DFT results

Q: What does r²SCAN+rVV10 on rescaled rev-vdW-DF2 geometries give for diffusion of subsurface O toward the Sc-terminated ScSi(010) surface (b > a > c, O at 1.7 atoms nm⁻², initial state the most stable site ≤ 2.15 Å deep, final state the most stable surface site) (remark: not checked against measurements; run without spin, though it may be magnetic)?
A: The overall barrier (without zero-point energy) is 1.41 eV.

Task: estimate the HSE06-D3(BJ)//r²SCAN+rVV10 result for the ligand transfer F* + Sn(acac)2 → acac* + SnF(acac), which hands acac to a top Sc atom (originally bonded to 5 F) on fivefold site of ScF3(100) (simulation cell with a 1.62 nm² cross-section parallel to the surface) (remark: r2SCAN+rVV10 missed its lab check on barriers; a higher saddle may lie on the way; a lower path may exist; the product has a lower form; the saddle covers only a later part of the step).
Answer: overall barrier (largest rise from any state to a later one, desorption included) 2.15 eV

Task: estimate the r²SCAN+rVV10 on rescaled rev-vdW-DF2 geometries result for O in-diffusion at Al-terminated NiAl(100) (7 O adatoms per cell (10.6 per nm²), the least tightly bound one going from its lowest-energy adsorbed state to its lowest-energy absorbed state up to 2.15 Å deep, the rest staying on the surface) (remark: not checked against measurements; the layer reconstructs the surface, and other reconstructions may be lower; metastable, as a structure with a displaced host atom lies lower; a whole plane shifted sideways, so it may depend on the slab's size; the saddle leads to a state with a displaced host atom).
Answer: overall barrier (without zero-point energy) 1.55 eV

Q: What does RPBE on rescaled rev-vdW-DF2 geometries give for inward diffusion of N at the Si/Ti-terminated Ti5Si3(0001) surface (the most weakly bound atom of an adsorbed layer of 4.2 N atoms/nm² (2 per cell), with the others left on the surface, from its most stable site up to 2.15 Å deep to that 2.15 to 4.3 Å deep) (remark: not checked against measurements)?
A: The overall barrier (without zero-point energy) is 2.48 eV.

Q: What does HSE06-D3(BJ)//r²SCAN+rVV10 give for the etch step *In + *OH + HCl(g) + H2O(g) → *In-Cl + H2O(g) + H2O(g) (HCl turning OH into H2O, with H2O as the proton's relay) on hydroxylated bixbyite In2O3(111) with 3.4 bridging OH per nm² (computational cell spanning 1.78 nm² in the surface plane) (remark: not checked against measurements; a higher saddle may lie on the way; includes a rearrangement after desorption; no saddle was found; the barrier from the intact adsorbed state is unknown)?
A: The overall barrier (largest rise from any state to a later one, desorption included) is 1.49 eV.

Task: estimate the HSE06-D3(BJ)//r²SCAN+rVV10 result for the reaction O-H* + Hf(NMe2)4 → O-Hf(NMe2)3* + HNMe2 (first ligand exchange) on hydroxylated rutile SnO2(110), with 4.7 terminal OH and 4.7 bridging OH per nm² (1.29 nm² cell) (remark: r2SCAN+rVV10 missed its lab check on barriers; charge probably enters the slab's conduction band, so it's sensitive to the k-mesh and method; no saddle was found; sensitive to the slab's thickness).
Answer: overall barrier (largest rise from any state to a later one, desorption included) 0.33 eV

Q: What does rev-vdW-DF2//r²SCAN+rVV10 give for the etch step (*O)2SiF2 + HF(g) + NH3(g) → (*O)SiF3 + *OH + NH3(g) (HF breaking the Si-O back bond, with NH3 as the proton's relay) on hydroxylated low-quartz SiO2(0001) with 9.7 geminal Si-OH per nm² (simulation cell with a 1.44 nm² cross-section parallel to the surface) (remark: r2SCAN+rVV10 missed its lab check on barriers; a barrierless path may exist; a better way to the gas may need less; a higher saddle may lie on the way; the saddle covers only a later part of the step)?
A: The overall barrier (largest rise from any state to a later one, desorption included) is 1.60 eV.

Q: What does RPBE//r²SCAN+rVV10 give for the reaction CoCp(CO)2 → Co(C5H5)(CO)* + CO (neutral ligand's displacement) on hydroxylated HfO2 (monoclinic) (-111), 2.3 terminal + 2.3 bridging OH/nm^2 (cell cross-section 1.31 nm² parallel to the surface) (remark: not checked against measurements; a spin crossing wasn't calculated; the barrier may be largely the molecule's release from another site)?
A: The overall barrier (largest rise from any state to a later one, desorption included) is 1.85 eV.

Q: What does r²SCAN+rVV10 give for the etch step *Zr + *OH + HCl(g) + H2O(g) → *Zr-Cl + H2O(g) + H2O(g) (HCl turning OH into H2O, with H2O as the proton's relay) on m-ZrO2(001) with a bridging OH density of 7.5 nm⁻² (computational cell spanning 1.07 nm² in the surface plane) (remark: not checked against measurements; a better way to the gas may need less; no saddle was found)?
A: The overall barrier (largest rise from any state to a later one, desorption included) is 2.01 eV.

Task: estimate the RPBE on rescaled rev-vdW-DF2 geometries result for inward diffusion of C at γ-TiAl(110) terminated by Al (indices of the four-atom cell, 1.5 C atoms/nm², from its most stable site up to 2.15 Å deep to that 2.15 to 5 Å deep) (remark: not checked against measurements; a whole plane shifted sideways, so it may depend on the slab's size).
Answer: overall barrier (without zero-point energy) 2.47 eV

Q: What does ωB97M-V//r²SCAN+rVV10 give for the ligand transfer F* + Al(CH3)3 → CH3* + AlF(CH3)2, which hands CH3 to the added Al atom (originally bonded to 5 F; already with 2 CH3 in place of as many F) on (01-12) face of α-AlF3 after addition of one AlF3 formula unit (simulation cell with a 1.92 nm² cross-section parallel to the surface) (remark: r2SCAN+rVV10 missed its lab check on barriers; a lower path may exist; other bonds change too; the product has a lower form; the saddle may be that of another motion)?
A: The overall barrier (largest rise from any state to a later one, desorption included) is 3.28 eV.

Q: What does BEEF-vdW on rescaled rev-vdW-DF2 geometries give for F in-diffusion at C49-TiSi2(021) with Si termination (axes a < c < b, 1.2 F atoms/nm², from its most stable site up to 2.37 Å deep to that 2.37 to 4.73 Å deep) (remark: not checked against measurements; the real surface would probably be partly covered by its own adatoms; a host atom moved far off its site; metastable, as a structure with a displaced host atom lies lower; a lower route may have been missed)?
A: The overall barrier (without zero-point energy) is 1.08 eV.

Task: estimate the rev-vdW-DF2//r²SCAN+rVV10 result for the ligand transfer F* + Ga(CH3)3 → CH3* + GaF(CH3)2, which hands CH3 to a top Zr atom (originally bonded to 6 F) on β-ZrF4 (100) surface (simulation cell with a 1.54 nm² cross-section parallel to the surface) (remark: r2SCAN+rVV10 missed its lab check on barriers; a higher saddle may lie on the way; a lower path may exist; a more strongly bound state lies off this path).
Answer: overall barrier (largest rise from any state to a later one, desorption included) 1.69 eV

Task: estimate the HSE06-D3(BJ)//r²SCAN+rVV10 result for the reaction O-H* + Hf(NMe2)4 → O-Hf(NMe2)3* + HNMe2 (first ligand exchange) on hydroxylated wurtzite ZnO(10-10) with 3.0 singly coordinated (terminal) OH, 3.0 bridging OH and 3.0 H2O per nm² (cell cross-section 1.34 nm² parallel to the surface) (remark: r2SCAN+rVV10 missed its lab check on barriers; a barrierless path may exist; includes a rearrangement after desorption).
Answer: overall barrier (largest rise from any state to a later one, desorption included) 0.01 eV

Q: What does r²SCAN+rVV10 on rescaled rev-vdW-DF2 geometries give for outward N diffusion at NiSi(010) (Ni/Si termination) (cell axes ordered b < a < c, 5.2 atoms/nm² of N (3 per cell), weakest-bound adatom, from the most stable site no deeper than 2.15 Å out to the most stable surface site, remaining adatoms on the surface) (remark: not checked against measurements)?
A: The overall barrier (without zero-point energy) is 0.19 eV.

Task: estimate the r²SCAN+rVV10 result for the ligand transfer F* + Htfac → tfac* + HF (tfac = trifluoroacetylacetonate), which hands tfac to a top Li atom (originally bonded to 5 F) on LiF surface with (100) orientation (simulation cell with a 1.18 nm² cross-section parallel to the surface) (remark: this method missed its lab check on barriers; a higher saddle may lie on the way; a lower path may exist; includes a rearrangement after desorption; the barrier may be largely the molecule's release from another site; the saddle may be that of another motion).
Answer: overall barrier (largest rise from any state to a later one, desorption included) 1.96 eV

Q: What does r²SCAN+rVV10 give for the ligand transfer F* + SiCl2(CH3)2 → Cl* + SiFCl(CH3)2, which hands Cl to a top Al atom (originally bonded to 2 O and 2 F) on fluorinated α-Al2O3(0001) with 10.2 F/nm² (simulation cell with a 1.37 nm² cross-section parallel to the surface) (remark: this method missed its lab check on barriers; a more strongly bound state lies off this path; the starting site has a lower form)?
A: The overall barrier (largest rise from any state to a later one, desorption included) is 0.53 eV.

Task: estimate the BEEF-vdW on rescaled rev-vdW-DF2 geometries result for O penetration into RuAl(110) (Al/Ru termination) (adsorbed oxygen at 10.5 atoms per nm² (8 per cell), only the most loosely bound atom below the surface, moving from its most favorable site at most 2.15 Å deep to the most favorable one between 2.15 and 4.3 Å deep) (remark: not checked against measurements).
Answer: overall barrier (without zero-point energy) 1.83 eV

Task: estimate the BEEF-vdW on rescaled rev-vdW-DF2 geometries result for inward diffusion of N at the ferromagnetic Ni(111) surface (the most weakly bound atom of an adsorbed layer of 4.2 N atoms/nm² (2 per cell), with the others left on the surface, from its most stable site on the surface to that up to 2.15 Å deep) (remark: not checked against measurements; the saddle leads to a state with another adatom moved).
Answer: overall barrier (without zero-point energy) 1.06 eV

Q: What does BEEF-vdW on rescaled rev-vdW-DF2 geometries give for N migration toward the interior of iridium at its stepped (211) surface (4 N adatoms per cell (5.5 per nm²), the least tightly bound one going from its lowest-energy adsorbed state to its lowest-energy absorbed state up to 2.15 Å deep, the rest staying on the surface) (remark: not checked against measurements; metastable, as a structure with two adatoms bonded lies lower)?
A: The overall barrier (without zero-point energy) is 2.09 eV.

Task: estimate the r²SCAN+rVV10 on rescaled rev-vdW-DF2 geometries result for C diffusion into the Mo(111) surface (1.9 × 10¹⁴ C atoms/cm², migration from the most favorable site no deeper than 2.15 Å to the most favorable one 2.15–4.3 Å deep) (remark: the same calculation in rev-vdW-DF2 missed its lab check).
Answer: overall barrier (without zero-point energy) 1.77 eV

Q: What does r²SCAN+rVV10 on rescaled rev-vdW-DF2 geometries give for inward diffusion of C at the TiN(100) surface (1.4 C/nm², most stable surface site → most stable subsurface site within the top 2.15 Å) (remark: not checked against measurements; run without spin, though it may be magnetic)?
A: The overall barrier (without zero-point energy) is 0.57 eV.

Task: estimate the rev-vdW-DF2 result for inward diffusion of B at the Cu(100) surface (1.7 B atoms/nm², from its most stable site on the surface to that up to 2.15 Å deep) (remark: not checked against measurements).
Answer: overall barrier (without zero-point energy) 0.52 eV, zero-point correction to the barrier -0.02 eV and rate prefactor (300 °C) 6.7e+12 s⁻¹

Task: estimate the rev-vdW-DF2//r²SCAN+rVV10 result for the reaction O-H* + Zr(NMe2)4 → O-Zr(NMe2)3* + HNMe2 (first ligand exchange) on Ge(100)-(2×1) with one OH and one H per dimer, all OH on the same side of the dimer row (cell cross-section 1.28 nm² parallel to the surface) (remark: r2SCAN+rVV10 missed its lab check on barriers; no saddle was found; the barrier from the intact adsorbed state is unknown).
Answer: overall barrier (largest rise from any state to a later one, desorption included) 0.84 eV